First-principles data

compound	space group	system	method	result
Hf3Ta3BC5	#8	+1.6% biaxial strain in (001), no Poisson relaxation	GGA-PBEsol	average DOS within approximately ±0.4 eV of the Fermi level 0.273 states/eV per atom; strain energy 12.45 meV atom⁻¹; mean in-plane stress (negative in compression) 10.23 GPa
CaMn2P2	P-3m1	no spin	AM05	average DOS within approximately ±0.4 eV of the Fermi level 1.125 states/eV per atom
InB7P8	Pmm2	at 6 GPa	r2SCAN+D3(BJ)	average DOS within approximately ±0.4 eV of the Fermi level 0.084 states/eV per atom
hafnium chromium carbide (HfCrC)	#62	-	GGA-PBE	average DOS within approximately ±0.4 eV of the Fermi level 0.757 states/eV per atom